DFT results

At the r2SCAN+rVV10 level, ordered Mg₀.₈Cd₀.₂Se in R3m, #160 shows a shear modulus of 16 GPa and a Young's modulus of 45 GPa.
At the r2SCAN meta-GGA level, Sc₅AsSe₄ in I4/m, #87 shows a shear modulus of 49 GPa and a Young's modulus of 123 GPa.
At the r2SCAN+rVV10 level, Zr₄C₂O in C2/m, #12 shows a shear modulus of 111 GPa and a Young's modulus of 275 GPa.
According to r2SCAN meta-GGA, NiGaO3 in P-1 has a shear modulus of 97 GPa and a Young's modulus of 254 GPa.
At the r2SCAN meta-GGA level, Zn₁₈W₁₇MoN₃₆ in P-6m2, #187 shows a shear modulus of 126 GPa and a Young's modulus of 329 GPa.
According to r2SCAN meta-GGA, Tb5NiPb3 in P63/mcm has a shear modulus of 35 GPa and a Young's modulus of 89 GPa.
According to r2SCAN meta-GGA, bixbyite Yb₂O₃ has a shear modulus of 69 GPa and a Young's modulus of 180 GPa. In the lab, it shows a shear modulus of 72.89 GPa (Mn2O3 type, polycrystal, 298 K, resonance) and a Young's modulus of 190 GPa (ceramic).
According to r2SCAN+rVV10, åkermanite (Ca₂MgSi₂O₇) has a shear modulus of 43 GPa and a Young's modulus of 112 GPa.
At the r2SCAN meta-GGA level, Sc₆FeCu₅ in Immm, #71 shows a shear modulus of 38 GPa and a Young's modulus of 101 GPa.
At the r2SCAN meta-GGA level, BaPtIn₆ in P4/mmm, #123 shows a shear modulus of 27 GPa and a Young's modulus of 69 GPa.
According to r2SCAN+rVV10, Hg₇Cd₈OsTe₈Se₈ in P1, #1 has a shear modulus of 11 GPa and a Young's modulus of 30 GPa.
At the r2SCAN+rVV10 level, ordered Cd₀.₂Zn₀.₈Te₀.₂Se₀.₈ in I-4m2, #119 shows a shear modulus of 25 GPa and a Young's modulus of 65 GPa.
At the r2SCAN meta-GGA level, NiPt₃Si₄ in P2₁/m, #11 shows a shear modulus of 84 GPa and a Young's modulus of 219 GPa.
At the r2SCAN+U level, Li₂Mn₃F₈ in P4₃32, #212 shows a shear modulus of 19 GPa and a Young's modulus of 50 GPa.
At the r2SCAN meta-GGA level, zinc-blende Sn₀.₅Ge₀.₅ shows a shear modulus of 36 GPa and a Young's modulus of 89 GPa.
At the r2SCAN+rVV10 level, Zr5CuBi3 in P63/mcm shows a shear modulus of 66 GPa and a Young's modulus of 167 GPa.
According to DFT (PBEsol), Sc2ZnN in Cmcm has a shear modulus of 66 GPa and a Young's modulus of 167 GPa.
According to r2SCAN+rVV10, ScNbSb in I4/mmm, #139 has a shear modulus of 51 GPa and a Young's modulus of 134 GPa.
According to r2SCAN+rVV10, ordered Hg₀.₇₅Cd₀.₂₅S in I-42m, #121 has a shear modulus of 14 GPa and a Young's modulus of 38 GPa.
According to r2SCAN meta-GGA, Zr₄PtCu in I422, #97 has a shear modulus of 26 GPa and a Young's modulus of 72 GPa.
According to r2SCAN meta-GGA, Ba₂₄Hf₅ReO₃₆ in P-3, #147 has a shear modulus of 40 GPa and a Young's modulus of 103 GPa.
According to r2SCAN+U, FeV₂O₆ in P-1, #2 has a shear modulus of 48 GPa and a Young's modulus of 123 GPa.
At the r2SCAN meta-GGA level, CsLiTeO4 in I-4 shows a shear modulus of 10 GPa and a Young's modulus of 27 GPa.
According to r2SCAN meta-GGA, Sc₂Cu₁₇ in P6₃/mmc, #194 has a shear modulus of 48 GPa and a Young's modulus of 129 GPa.